Computed values

Ag18CoN6Se5O18 in P3
functional: hybrid DFT (HSE06)
calculated electronic band gap: 0.6 eV